First-principles data

Calculations on W(110) on CaO(001) (rock salt structure) with r²SCAN+rVV10 yield a spacing of 2.46 Å.